With PBE+D3, we obtain for monoclinic Al3 As4 Ga1 in P2/m, monoclinic (+2% biaxial strain parallel to (100), zero out-of-plane strain) a density of states within about 0.2 eV of the Fermi level of 0.323 states/eV per atom.